Computed values

rev-vdW-DF2 predicts that an ordered monolayer of the phosphonic acid C12H27O3P (R-PO(OH)2 → RPO3H* + ½ H2, R = dodecyl) on bare Co(0001) (3.17 molecules per nm², 1 per cell) (remark: not checked against measurements; uncertain by about 0.2 μB) has a change in the ferromagnetic slab's spin moment on coating of 0.1 μB per molecule.